Q: What does r2SCAN give for a metal with a share of the trapped electrons at interstitial H (charge -1; with two electrons trapped on metals) in amorphous InZnO_x (In/Zn = 1/3) (remark: such values missed their lab check, which had only other elements; a learned potential made the glass; most sites may ionize in a larger cell; most sites include a lasting rearrangement of the glass; most sites are probably less stable than at charge +1)?
A: The mean magnitude of the ¹¹⁵In quadrupolar coupling constant C_Q over 25 sites where that atom is In is 218 MHz, the ¹¹⁵In quadrupole coupling e²qQ/h (C_Q), smallest magnitude among 25 sites occupied by In is 115 MHz, the maximum magnitude of the ¹¹⁵In quadrupolar coupling constant C_Q over 25 In sites is 392 MHz, the standard deviation (1σ) of the magnitude of the ¹¹⁵In quadrupolar coupling constant C_Q over 25 In sites is 84 MHz, the site-averaged magnitude of C_Q for ¹¹⁵In coordinated to 3 O (7 sites) is 312 MHz and the site-averaged magnitude of C_Q for ¹¹⁵In coordinated to 4 O (15 sites) is 191 MHz.

Task: estimate the r2SCAN result for the nearest metal to an H on metal at an O vacancy holding one H (charge +1) in amorphous In-Ga-Zn oxide (In:Ga:Zn = 3:1:1) (remark: such values missed their lab check, which had only other elements; a learned potential made the glass; some sites include a lasting rearrangement of the glass).
Answer: mean magnitude of the ¹¹⁵In quadrupolar coupling constant C_Q over 10 sites where that atom is In 199 MHz, ¹¹⁵In quadrupole coupling e²qQ/h (C_Q), smallest magnitude among 10 sites occupied by In 75 MHz, maximum magnitude of the ¹¹⁵In quadrupolar coupling constant C_Q over 10 In sites 360 MHz, standard deviation (1σ) of the magnitude of the ¹¹⁵In quadrupolar coupling constant C_Q over 10 In sites 95 MHz, mean abs(C_Q) of ¹¹⁵In over 6 sites coordinated by 4 O and 1 H 209 MHz and mean abs(C_Q) of ¹¹⁵In over 4 sites coordinated by 5 O and 1 H 185 MHz

Q: What does r2SCAN give for a metal with a share of the trapped electrons at an O vacancy holding one H (charge -1; with two electrons trapped on metals) in amorphous InGaZnO4 quenched at 3 K/ps (remark: such values missed their lab check, which had only other elements; a learned potential made the glass; some sites may ionize in a larger cell; some sites include a lasting rearrangement of the glass; most sites are probably less stable than at charge +1)?
A: The mean magnitude of the ¹¹⁵In quadrupolar coupling constant C_Q over 23 sites where that atom is In is 251 MHz, the ¹¹⁵In quadrupole coupling e²qQ/h (C_Q), smallest magnitude among 23 sites occupied by In is 119 MHz, the maximum magnitude of the ¹¹⁵In quadrupolar coupling constant C_Q over 23 In sites is 412 MHz, the standard deviation (1σ) of the magnitude of the ¹¹⁵In quadrupolar coupling constant C_Q over 23 In sites is 92 MHz, the site-averaged magnitude of C_Q for ¹¹⁵In coordinated to 3 O (6 sites) is 330 MHz and the site-averaged magnitude of C_Q for ¹¹⁵In coordinated to 4 O (6 sites) is 236 MHz.

Q: What does r2SCAN give for a metal with a share of the trapped electrons at an O vacancy holding one H (charge -1; with two electrons trapped on metals) in amorphous mixed oxide of indium, gallium and zinc in the atomic proportions 10:1:1 (remark: such values missed their lab check, which had only other elements; a learned potential made the glass; most sites may ionize in a larger cell; some sites aren't minima in HSE06; some sites include a lasting rearrangement of the glass; most sites are probably less stable than at charge +1)?
A: The site-averaged magnitude of C_Q for ¹¹⁵In coordinated to 4 O (20 sites) is 228 MHz.